Calculated properties

Calculations on MgPt₂Ga(101̄0) (#194) (11.0 Å thick layer) with r2SCAN yield a work function of 4.47 eV.
Calculations on MnCr2TeO8 (Cmmm) with PBEsol (remark: not the ground state) yield a net magnetic moment μ of 0.62 μB/atom.
Calculations on Fe₂Si₈As₃P₅ (#1) with PBEsol+U yield a volume of 16.5 Å³/atom.
Calculations on LaNb₂Al₄(100) (#139) (10.5 Å thick layer) with HSE06 yield a computed band gap of 0.00 eV.
With PBEsol, we obtain for UCu₂P₂(112̄0) (#164) (7.7 Å thick layer) a work function of 3.80 eV.
With PET-OMat-S (machine-learned potential), we obtain for V₂HfMoO₈(100) (#35) (9.8 Å thick layer) a γ_surf of 0.87 J m-2.
With PBEsol, we obtain for a neutral missing Zn atom (v_Zn) (5-fold site) in Ba₂MgZn₃Al₄ (#115) (supercell size: 30 atoms, reference: pure elements) an E_form of 1.41 eV.
Calculations on the (110) surface of La2InGa (Fm-3m) (10.8 Å film) with PET-OMat-S (machine-learned potential) yield a γ_surf of 0.69 J m-2.
With r2SCAN, we obtain for the (0001) face of Co (cobalt metal) (#166) (6.7 Å thick layer) a mean nearest-neighbour distance of 2.303 Å, a film thickness t from the outermost nuclear positions of 5.553 Å and a minimum interatomic distance of 2.251 Å.
With MS2, we obtain for β-tritin tetranitride (#176) a volume of 16.6 Å³/atom.
With HSE06, we obtain for YZr₄N₄(001) (#87) (4.5 Å thick layer) (remark: doubtful: it includes the strain energy of another functional's geometry) a γ_surf of 1.52 J m-2.
With LDA, we obtain for LaMn₆Sn₄Ge₂(101̄1) (#191) (4.1 Å thick layer) an electronic density of states near the Fermi level (within about 0.2 eV) of 0.932 states/eV per atom, a spin polarization near the Fermi level of -20.56 % and a highest spin magnetic moment among all atomic sites of 3.732 μB.
With HSE12s, we obtain for La₃Pd₂NiSn₃(101̄0) (#189) (19.7 Å thick layer) (remark: doubtful: it includes the strain energy of another functional's geometry) a γ_surf of 1.09 J m-2.
Calculations on MoPd₅(101̄0) (#189) (8.3 Å thick layer) with PBEsol yield a work function of 4.88 eV.
Calculations on neutral antisite Sc on the Pt sublattice (Sc_Pt) (next to 1 Al, 5 Ga and 3 Sc) in Sc₂Pt₂Ga₃Al (#8) (32 atoms per supercell) with r2SCAN+SOC yield an electronic density of states near the Fermi level (within about 0.4 eV) of 0.408 states/eV per atom.
Calculations on Y substituting for Ca (Y_Ca) in CaCuF₅ (#15) (1 of 4 replaced) with r2SCAN (remark: not the ground state; doubtful: two programs disagree under PBEsol) yield a ΔE_sub of -4.39 eV.
Calculations on AgAuCuSn (#11) with PBEsol yield a Debye temperature from elastic wave velocities of 177.3 K.
Calculations on neutral antisite Cu on the Sb sublattice (Cu_Sb) (8-fold site) in DyCuSb₂ (#129) (supercell size: 32 atoms, reference: pure elements) with MACE-MPA-0 (machine-learned potential) yield an E_form of 0.72 eV.
With HSE06, we obtain for As substituting for Ge (As_Ge) (9-fold site) in Y₅Ge₃ (#69) (1 of 12 replaced) a ΔE_sub of -0.89 eV.
Calculations on ScTeI (#156) with HSE06+D3(BJ) yield a computed band gap of 2.11 eV.
Calculations on FePtCu(110) (#44) (8.6 Å thick layer) with LDA yield a work function of 5.41 eV.
Calculations on BaTeSe2 (C2/c) with PBEsol yield a G_H of 14.70 GPa, a Young's modulus (Voigt–Reuss–Hill average) of 36.38 GPa, an isotropic Poisson ratio (VRH) of 0.238, an isotropic aggregate V_P of 2.686 km/s, a polycrystalline shear wave velocity of 1.575 km/s and a Debye temperature from elastic wave velocities of 168.0 K.
Calculations on monoclinic hafnium dioxide(110) (#14) (10.8 Å thick layer) with LDA (remark: doubtful: it includes the strain energy of another functional's geometry) yield a γ_surf of 1.68 J m-2.
With LDA, we obtain for Sn₄Te₅ (#164) an electronic density of states near the Fermi level (within about 0.4 eV) of 0.472 states/eV per atom.